a-InGaZnO4 at a low density of 4.75 g/cm³, metal atom (of those within 4 Å) whose 1s level changes most at interstitial H (charge +1)
functional: HSE06 ΔSCF on r2SCAN geometries
remark: not checked against measurements; a learned potential made the glass; some sites aren't minima in HSE06; some sites include a lasting rearrangement of the glass
1σ of the Zn 2p CLS (N = 12 sites with Zn as that atom): 0.33 eV

cubic germanium (space group Fd-3m, No. 227), nickel interstitial at the 90° Shockley partial, Burgers vector 1/6⟨112⟩, line along ⟨110⟩, glide plane (111), core structure: glide set, with the double-period reconstruction, one defect per 16.1 Å of line
functional: HSE06 on r2SCAN geometries
remark: the same calculation in r2SCAN missed its lab check in Si; an electronic state is unsure
defect–dislocation interaction energy at defect charge q = 0, with attraction counted as positive: 0.60 eV

bare α-Al2O3(1-102), C atom (in C2H3O2; bonded to 3 H and C) of reacted acetic acid (split into C2H3O2 (on Al) and H (on O)), coverage 0.82 per nm²
functional: HSE06 ΔSCF on r2SCAN+rVV10 geometries
remark: other products may be lower
BE(C 1s) relative to E_vac of the surface prior to adsorption (single-line experimental calibration): 290.88 eV

N at the Σ9 symmetric tilt GB in fcc Rh with boundary plane (114) and tilt axis [1-10], interstitial, 3.26 solute atoms/nm²
functional: PBEsol + Landauer transport
remark: the same calculation in r2SCAN missed its lab check on pure metals' clean boundaries; may not be converged
RA_doped − RA_clean: 0.169 fΩ m²
areal resistance: 0.588 fΩ m²
1 − T̄ (T̄ = mean electron transmission probability): 58.1 %
Landauer conductance per unit cross-sectional area: 0.9880 ×10¹⁵ S/m²

reaction cyclo[CH2CH2CH2CHCH]* → cyclo[CH2CH2CHCHCH]* + H* on Al-terminated Ni2Al3(10-11)
functional: RPBE//rev-vdW-DF2
remark: not checked against measurements
ΔE_rxn (species adsorbed separately): 0.11 eV

amorphous Ga-Zn oxide (Ga:Zn = 5:1), Ga atom (bonded to 4 O; 2.84 Å from the defect) at an O vacancy holding one H (charge +1; as H on metal; the missing O was bonded to 2 Ga and 1 Zn; nearest metals Ga at 1.7 Å, Zn at 2.0 Å, Ga at 2.5 Å, Ga at 2.8 Å and Ga at 3.2 Å)
functional: LAK on r2SCAN geometries
remark: such values missed their lab check; a learned potential made the glass
⁷¹Ga quadrupole coupling constant (C_Q): 24.9 MHz

gaseous ZrC16H40N4Si2, the monomer of Zr2(C8H20N2Si)4 (C8H20N2Si has SMILES CC(C)[N-][Si](C)(C)[N-]C(C)C), from the P21/c crystal, 4 f.u. per primitive cell
functional: rev-vdW-DF2
molecular dipole moment: 0.39 D

β-Si3N4 (space group P63/m), P on Si's site next to a vacancy of N, on the N site with 3 Si neighbours at a mean 1.74 Å, net spin 0 μB at charge -2 and 1 μB at charge -3
functional: HSE06
remark: it has rearranged away from the named sites; other motions may carry the capture; such barriers missed their lab check, and real ones can be far lower
Marcus activation energy for hole capture by the defect in charge state -3: 1.21 eV

zinc-blende InP (space group F-43m), Cu on In's site, net spin 2 μB at charge 0 and 1 μB at charge -1
functional: DD-r2SCAN
remark: such values missed their lab check
relaxation energy in charge state 0, from the equilibrium geometry of charge state -1: 0.08 eV
Huang–Rhys factor S for relaxation in charge state 0 from the geometry of charge state -1: 5.4
effective vibrational quantum ħΩ at charge 0 along the generalized coordinate Q between charge states 0 and -1: 12 meV
relaxation energy in charge state -1, from the equilibrium geometry of charge state 0: 0.10 eV
Huang–Rhys factor S for relaxation in charge state -1 from the geometry of charge state 0: 6.0
effective vibrational quantum ħΩ at charge -1 along the generalized coordinate Q between charge states 0 and -1: 13 meV

initially bare monoclinic HfO2(-111), after adding 5.3 HF per nm², one impact of a neutral 25 eV Ar atom, incident along the normal, on a line that passes 1.68 Å from H 0.8 Å below the top and 1.51 Å from O 1.7 Å below the top, slab at 0 K, depths below the host's highest atom, negative above it
functional: r2SCAN molecular dynamics
remark: the total energy wasn't well conserved; one trajectory, not a mean
E_kin of the projectile at 40.2 fs: 8.62 eV
E_kin of the projectile at 49.2 fs: 10.20 eV
E_kin of the projectile at 58.2 fs: 10.40 eV
E_kin of the projectile at 67.2 fs: 10.47 eV
E_kin of the projectile at 85.2 fs: 10.51 eV
E_kin of the projectile at 94.2 fs: 10.51 eV

surface dissociation step SiC(ad) → C(ad) + Si(ad) on CoAl(110), Al/Co termination
functional: harmonic transition-state theory on rev-vdW-DF2
remark: this method missed its lab check on barriers
log10 of the reverse rate constant in s⁻¹ at 300 °C, per site at unit coverages: 3.4

(101) surface of α-cristobalite SiO2 with 4.9 Q³ silanols/nm², band of the Si-O stretch of O bonded to Al and Si (mixed with the bend of OH bonded to Al and Si; one mode per cell) at the reacting site after the step O-SiMe3* + AlMe2(OiPr) → O-AlMe(OiPr)* + SiMe4 (earlier: SiMe3(NMe2) binds at O-H and loses NMe2 as HNMe2), cell area 1.6 nm²
functional: rev-vdW-DF2
remark: such values missed their lab check in r2SCAN+rVV10; the product may have lower forms
harm. freq.: 1075 1/cm